Q: What does rev-vdW-DF2//r2SCAN+rVV10 give for the reaction Hf* + 4 F* + 2 Si(CH3)3(OCH3)(g) → Hf vacancy + HfF2(OCH3)2(g) + 2 SiF(CH3)3(g) at a top Hf atom (originally bonded to 6 F) on (1̄11) surface of HfF₄ (A = 1.78 nm² per surface cell) (remark: r2SCAN+rVV10 missed its lab check on which materials etch)?
A: The energy change of the overall reaction per etched atom is 2.09 eV.

Task: estimate the r2SCAN molecular dynamics result for the recoil ejection of Br from the surface of initially bare Si(100), with buckled dimers (p(2×2)), then modified (added HBr: 6.8 per nm²) (kick along the outward normal to the Br atom, which has 1 Br-Si bond to the surface and is outermost, 1.18 nm² cell at 0 K, one trajectory after a recoil of 4.076 eV) (remark: may be off, as the trajectory didn't conserve energy well).
Answer: potential energy gain after 583.79 fs 3.07 eV and potential energy gain after 823.59 fs 3.24 eV